According to DFT (PBEsol), orthorhombic antipolar ZrO<sub>2</sub> (space group No. 61, Pbca) containing silicon on 6.25% of its cation sites (clamped to the polar phase's (001) plane at +3% biaxial strain, in its own lowest orientation, one quasi-random Zr30Si2O64 cell) (remark: not checked against measurements) has a ΔE relative to the m-phase film of 123.8 meV per formula unit.